First-principles data

With r²SCAN, we obtain for an Ir atom inserted into amorphous Y₂Si₂O₇ (charge -1, mean over cells' lowest sites) (remark: a learned potential made the glass) a net atomic charge of Ir from Bader analysis of -0.61 e and a net magnetic moment (spin) of 0.0 Bohr magnetons.